Formula & System & Method & Remark & Lowest single-hop barrier for proton transfer to another O, charge +1 [eV] \\
\hline
H_i in low-density a-InGaZnO4 (ρ = 4.75 g/cm³) & averaged across sites & DFT (r2SCAN) & a learned potential made the glass; not checked against measurements & 0.74 \\